Simulation summary

| Crystal | Symmetry | expt. | Functional | Mass density [g/cm³] | Decomposition energy (negative if stable) [meV/atom] | Energy of cohesion [eV/atom] |
|---|---|---|---|---|---|---|
| inverse spinel Zn2SnO4 | Imma | Zn2SnO4 (spinel, Fd-3m): density 6.393 g/cm³ (X-ray density) | r²SCAN | 6.40 | 17 | 4.19 |